Computed values

Task: estimate the r2SCAN result for F bound to the C vacancy in hafnium carbide (HfC) in Fm-3m (F adjacent to 6 Hf, relative to the defect-free crystal and gas-phase F2, pure C as reservoir for the removed C) (remark: not checked against measurements).
Answer: solution energy without ZPE correction -3.37 eV and solution energy E_sol including zero-point energy -3.36 eV

Task: estimate the HSE06 on r2SCAN geometries result for an O atom (bonded to 4 In at 2.10 to 2.33 Å) (the higher in coupling of 2 such) in a-In2O3 (defect-free quenched configuration #5) (remark: such values missed their lab check; a learned potential made the glass).
Answer: ¹⁷O quadrupolar coupling constant C_Q 2.03 MHz

Q: What does HISS give for the (Sn_{Si}–C_{i}) defect complex in Si (total magnetization (μB): 0 for q = 0, 1 for q = -1) (remark: this method missed its lab check)?
A: The (−1/0) charge transition level above the VBM is 1.30 eV and the (−1/0) charge transition level below the CBM is 0.12 eV.

Q: What does r2SCAN+rVV10 give for monoclinic (P21/c) Hf0.75Zr0.25O2 with Ge on 3.12% of the cation sites (stress-free, one quasi-random Hf23Zr8GeO64 cell)?
A: The ⟨ε^S⟩, static relative permittivity is 18.0, the ε_min^S (static, smallest principal value) is 15.0, the intermediate principal static dielectric constant at constant strain is 18.5 and the ε_max^S (static, largest principal value) is 20.5.

Task: estimate the result of a mean-field microkinetic model on optB88-vdW//rev-vdW-DF2 (worse than guessing on published processes) for thermal (plasma-free) ALD of W on W(110), WCl5 + CH3OH chemistry (doses: 10 Pa for 2 s then 100 Pa for 10 s, with 5 s purges) (remark: this model missed its lab check; saturation is unsure, as dense layers rebuild the surface; no growth of W, with solid C favoured; that may be false, as this functional puts deposition too far uphill).
Answer: net growth per cycle (GPC) of W at 400 °C 0.00 atoms/nm²

Q: What does RPBE//r2SCAN+rVV10 give for the reaction Zr(CF3COO)2* + 2 F* → Zr vacancy + ZrF2(CF3COO)2(g) at a top Zr atom (originally bonded to 6 F) on β-ZrF4 (100) facet (lateral cell area of 1.54 nm²) (remark: not checked against measurements)?
A: The etch product desorption energy is 0.41 eV.

Q: What does HSE06 at r2SCAN's lattice give for the (N_{O}–S_{O}) defect complex in zinc oxide (ZnO) (charge +2, C1 symmetry, local vibrational mode: the 2nd highest of 4, shared by the defect's S and N, in a phonon gap) (remark: its lab check passed, but had no case like this)?
A: The harmonic vibrational frequency is 373 cm^-1.

Q: What does PBEsol give for the band of the O-H stretch of hydrogen-bonded OH bonded to Si (the lower in wavenumber of 2 such; one mode per cell) at the reacting site after the step O-H* + RuCpEt(CO)2 → O-Ru(C5H5)(CO)2* + C2H6 on hydroxylated α-cristobalite SiO2(101) (single silanols, 4.9 OH/nm²) (lateral cell size 1.6 nm²) (remark: the product may have lower forms)?
A: The d_avg of the bonds involved in the stretching mode is 0.999 Å.

Task: estimate the r2SCAN+rVV10 result for the reaction Fe* + 2 Cl* + 2 Hhfac(g) → Fe vacancy + Fe(hfac)2(g) + 2 HCl(g) at a top Fe atom (originally bonded to 5 Cl) on FeCl2(10-14) (1.50 nm² cell) (remark: this method missed its lab check on which materials etch; includes a rearrangement of the surface; the vacancy's form may be peculiar to r2SCAN+rVV10).
Answer: energy of the overall reaction per atom removed 1.46 eV

Task: estimate the HSE06 result for the point defect Hf_{Ce} in ceria (CeO2).
Answer: shortest Hf–O separation, defect charge +3 2.04 Å, Hf displacement from the ideal lattice site, charge state +3 0.47 Å, shortest Hf–O separation, defect charge +2 2.07 Å, Hf displacement from the ideal lattice site, charge state +2 0.39 Å, shortest Hf–O separation, defect charge 0 2.25 Å and Hf displacement from the ideal lattice site, charge state 0 0.01 Å

Task: estimate the DD-r2SCAN result for the (Y_{Hf}–Va_{O}) defect complex in baddeleyite-type HfO2 (oxygen site having 3 hafnium neighbours, mean distance 2.08 Å, excess of spin-up over spin-down worth 0 μB at charge +1 and 1 μB at charge 0, charge 0 relaxed to a metastable form) (remark: such values missed their lab check).
Answer: relaxation energy in charge state +1, from the equilibrium geometry of charge state 0 1.33 eV, HR factor, q = +1, starting at the q = 0 geometry 42, effective phonon energy at charge +1, +1/0 configuration coordinate 27 meV, relaxation energy in charge state 0, from the equilibrium geometry of charge state +1 1.36 eV, HR factor, q = 0, starting at the q = +1 geometry 41 and effective phonon energy at charge 0, +1/0 configuration coordinate 29 meV

Q: What does r2SCAN give for dissolved Al in Ni2Si in Pnma (rich limits set by the pure elements or spontaneous vacancies, ignoring other compounds) (remark: not checked against measurements)?
A: The activation energy for interstitial diffusion at equilibrium under Ni-rich conditions, referenced to the most stable site is 5.89 eV and the activation energy for interstitial diffusion at equilibrium under Si-rich conditions, referenced to the most stable site is 4.31 eV.